rhombohedral indium sulfide (In2S3) (space group R-3c, No. 167), (10-10) surface plane, 7.6 Å thin film
functional: PBEsol+D3(BJ)
ionization energy: 6.19 eV